Formula  System  Method  Remark  Net s spin on the atom (in its PAW sphere) [electrons]  Net p spin on the atom (in its PAW sphere) [electrons]  Net d spin on the atom (in its PAW sphere) [electrons]
amorphous InGaZnO4 of low density (5.53 g/cm³)  Zn atom (neighbours O at 1.94 and 1.97 Å; H at 1.64 Å; nearest metal Zn at 2.45 Å; 1.45 Å from the defect) at an O vacancy holding one H (charge 0; as H on metal; the missing O was bonded to 1 In and 2 Zn; nearest metals Zn at 1.5 Å, Zn at 2.2 Å, In at 2.3 Å, Ga at 3.0 Å and Zn at 3.4 Å)  LAK on r2SCAN geometries  a learned potential made the glass; it may ionize in a larger cell; this form is never the stable one in HSE06  0.035  0.060  0.016